First-principles data

Formula & Space group & System & Theory & Remark & Result & experiment \\
\hline
Ti$_2$HfSiC$_2$ & P6$_3$/mmc & - & r2SCAN & - & formation energy per atom -0.92 eV/atom & - \\
beta-Mo$_3$Fe$_2$O$_{12}$(100) & - & slab: large & the study of adsorption in HSE06+D4 (starting from r2SCAN's structures) & - & energy of adsorption of chlorine from D4-corrected HSE06 2.02 eV; energy of adsorption of fluorine from D4-corrected HSE06 2.56 eV; ΔE_Cl* − ΔE_F* at the HSE06-D4 level -0.54 eV & - \\
Be$_2$Mo & Fd-3m & - & PBEsol & - & V/N 10.2 Å3/atom & - \\
CuKTe & P6$_3$/mmc & - & r2SCAN & - & calculated energy band gap 1.07 eV & - \\
Ta$_3$NiS$_6$ & P6$_3$22 & - & r2SCAN & - & incompressibility 93 GPa & - \\
AlCo$_3$Fe$_2$ & P4/nmm & - & r2SCAN & - & net magnetization 1.67 μ_B/atom & - \\
Co$_2$B & P6$_2$22 & double counting: fixed, kelvin: 600 & r2SCAN+DMFT at 600 K with a fixed double counting, paramagnetic & - & DMFT gap in the paramagnetic phase 0.0 eV & Co2B (I4/mcm): band gap = 0 eV (a metal, no gap) \\
TiHf$_2$O$_6$(311) & C2/c & - & r2SCAN & - & r2SCAN E$_{ads}$(H$_2$, molecular) -0.21 eV & - \\
LaAc2V2N6 & P4/nmm & - & r2SCAN & - & formation energy per atom -1.46 eV/atom & - \\
TcRe$_4$C$_3$ & P-6m2 & O at infinite dilution & r2SCAN & - & solution energy of O on the C site -0.30 eV; ΔH$_{sol}$(O on C site) at saturation 2.14 eV; change in supercell volume on replacing one carbon atom with oxygen 1.4 Å^3 & - \\
MgLi$_2$GeSe$_4$ & P2$_1$ & - & r2SCAN+rVV10 & - & incompressibility 35 GPa & - \\
Ti$_2$BN(010) & Cmcm & - & r2SCAN & - & specific surface energy 2.01 J/m2 & - \\
Hf$_2$BaS$_4$(001) & P2$_1$/m & - & r2SCAN & - & vacuum work function 1.76 eV & - \\
orthorhombic inverse perovskite Ca$_3$SiO(001) & Pnma & - & r2SCAN & - & ionization energy 1.93 eV & - \\
NiLa$_2$BaS$_2$(12-32) & P-3m1 & no spin & r2SCAN & - & specific surface energy 0.69 J/m2 & - \\
GaFeCdCaO$_5$ & P2$_1$2$_1$2$_1$ & - & HSE06 & - & calculated energy band gap 2.78 eV & - \\
Nb$_4$Hf$_3$Sr$_2$Ba$_2$O$_{15}$ & P4/mmm & metal: Ba & r2SCAN & - & cathodic limit vs. Ba 0.83 V; specific capacity for the first step of reduction by barium 44 mAh/g; oxidative decomposition voltage relative to barium metal 1.31 V; Q$_{ox}$ (first step, Ba extraction) 44 mAh/g & - \\
Bi6IrO12 & R-3 & neutral O vacancy & r2SCAN & - & change in total cell magnetization due to one vacancy 2 μB & - \\
AlCuTe$_2$ & Pna2$_1$ & - & r2SCAN+rVV10 & - & formation energy per atom -0.39 eV/atom & - \\
GeI$_2$ & P-3m1 & - & r2SCAN+rVV10 & - & modulus of rigidity (G) 10 GPa; Young's modulus of elasticity 26 GPa & - \\
Al$_3$CoMg$_2$O$_8$ & R-3m & - & r2SCAN+rVV10 & - & net magnetization 0.00 μ_B/atom & - \\
LiBC & P4/mbm & - & r2SCAN & - & formation energy per atom -0.10 eV/atom & - \\
Zn$_4$MgSe$_5$ & Pmn2$_1$ & - & r2SCAN & - & V/N 22.4 Å3/atom & - \\
GdMgAlO4 & P21/c & - & r2SCAN & - & incompressibility 180 GPa & - \\
O3-NaTiO2 & R-3m & (10-17) surface & LDA & - & vacuum work function 2.03 eV & - \\
WTaCsN$_4$ & P-3m1 & - & r2SCAN+rVV10 & - & V/N 21.9 Å3/atom & - \\
WTiC$_2$ & I4$_1$/amd & - & r2SCAN & - & volumetric mass density 10.47 g/cm³; formation energy ΔE$_{cp}$ relative to the most competing phases 111 meV atom⁻¹; E$_{coh}$ 7.47 eV/atom; DOS at the Fermi level 0.38 per eV per atom & - \\
Be$_4$PoTe$_3$(221) & P-43m & - & r2SCAN+rVV10 & may be polar & specific surface energy 0.83 J/m2 & - \\
TiO(SO4) & P4/n & - & r2SCAN+U+rVV10 & - & modulus of rigidity (G) 61 GPa; Young's modulus of elasticity 143 GPa & - \\
VZn$_{11}$O$_{12}$(11-20) & R3 & - & the study of a molecule's splitting in DFT (r2SCAN, on a path from the gas that only a learned potential relaxed) & on the Zn5VO6 side of (11−20) & r2SCAN NH$_3$(g) dissociative chemisorption barrier 0.00 eV & - \\
Cu$_{17}$S$_8$(010) & P2 & - & r2SCAN & - & specific surface energy 0.35 J/m2 & - \\
LiGe4Se & P-3m1 & - & r2SCAN+rVV10, with faces that a learned potential relaxed and DFT didn't & - & energy of formation of a 5 nm nanocrystal based on surface slabs optimised with an ML potential instead of DFT -0.250 eV/atom & - \\